DFT results

Task: estimate the PBEsol on HSE06 geometries result for Ag on Si's site in diamond cubic Si in Fd-3m (charge -1, spin 1, about C3v symmetry, nucleus: Si with 4 Si at 2.35 to 2.36 Å, 6.02 Å from the atom with the most spin, mean of 3 alike) (remark: the ground state is unsure; the isotropic part lacks core polarization).
Answer: Fermi-contact hyperfine coupling a for silicon-29 -7.68 MHz and b(²⁹Si) (A∥ = a + 2b) -1.39 MHz

Task: estimate the r²SCAN on HSE06 geometries result for O on C's site next to interstitial H in 4H-SiC in P63mc (4H polytype, charge 0, spin 1/2, on the quasi-cubic site of C, about C1 symmetry, nucleus: Si with 4 C at 1.86 to 1.89 Å, 2.93 Å from the atom with the most spin) (remark: this charge is never the stable one; the isotropic part lacks core polarization).
Answer: Fermi-contact hyperfine coupling a for silicon-29 -23.0 MHz and b(²⁹Si) (A∥ = a + 2b) -2.28 MHz